Calculated properties

[DFT (r2SCAN)] Ba1 Cd2 O8 P2 (R3̄): Bader volume averaged over Ba sites = 23.8 Å³, Bader volume averaged over Cd sites = 13.8 Å³, Bader volume averaged over P sites = 2.9 Å³, Bader volume averaged over O sites = 14.2 Å³
[DFT (r2SCAN)] In7 La1 Ni5 (Imm2): Bader volume averaged over La sites = 21.6 Å³, Bader volume averaged over Ni sites = 14.9 Å³, Bader volume averaged over In sites = 19.7 Å³
[r2SCAN+rVV10] As1 Ca1 Cd1 P1 Sr1 (Cmc2₁): Bader volume averaged over Sr sites = 20.5 Å³, Bader volume averaged over Ca sites = 13.8 Å³, Bader volume averaged over Cd sites = 21.7 Å³, Bader volume averaged over As sites = 37.9 Å³, Bader volume averaged over P sites = 33.0 Å³
[r2SCAN+rVV10] C₉H₁₆CuN₂O₇ (P1̄): Bader volume averaged over N sites = 13.0 Å³, Bader volume averaged over H sites = 4.0 Å³, Bader volume averaged over Cu sites = 10.3 Å³, Bader volume averaged over C sites = 8.7 Å³, Bader volume averaged over O sites = 17.0 Å³
[DFT (r2SCAN)] Au2 Mg1 Sc2 (P4/mbm): Bader volume averaged over Sc sites = 11.6 Å³, Bader volume averaged over Mg sites = 10.0 Å³, Bader volume averaged over Au sites = 34.3 Å³
[DFT (r2SCAN)] Ge3 Hf1 P1 Rh6 (P6̄m2): Bader volume averaged over Hf sites = 14.7 Å³, Bader volume averaged over Rh sites = 15.8 Å³, Bader volume averaged over Ge sites = 13.4 Å³, Bader volume averaged over P sites = 11.7 Å³
[DFT (r2SCAN)] Li1 O12 P4 Yb1 (C2/c): Bader volume averaged over Li sites = 3.1 Å³, Bader volume averaged over Yb sites = 12.1 Å³, Bader volume averaged over P sites = 2.8 Å³, Bader volume averaged over O sites = 15.8 Å³
[DFT (r2SCAN)] Ca1 Pd1 Sb1 (Pnma): Bader volume averaged over Ca sites = 14.0 Å³, Bader volume averaged over Pd sites = 24.2 Å³, Bader volume averaged over Sb sites = 29.8 Å³
[DFT (r2SCAN)] V3Fe4Zn (R-3m): Bader volume averaged over V sites = 10.6 Å³, Bader volume averaged over Fe sites = 14.0 Å³, Bader volume averaged over Zn sites = 13.0 Å³
[DFT (r2SCAN)] Cu1 Hf6 Pd1 (I4/mmm): Bader volume averaged over Hf sites = 19.5 Å³, Bader volume averaged over Pd sites = 22.7 Å³, Bader volume averaged over Cu sites = 18.3 Å³
[DFT (r2SCAN)] Mg6 Sn1 Zn2 (Immm): Bader volume averaged over Mg sites = 9.4 Å³, Bader volume averaged over Zn sites = 38.9 Å³, Bader volume averaged over Sn sites = 54.2 Å³
[DFT (r2SCAN)] CaMg2ZnF8 (Cmmm): Bader volume averaged over Ca sites = 11.2 Å³, Bader volume averaged over Mg sites = 4.6 Å³, Bader volume averaged over Zn sites = 8.6 Å³, Bader volume averaged over F sites = 14.7 Å³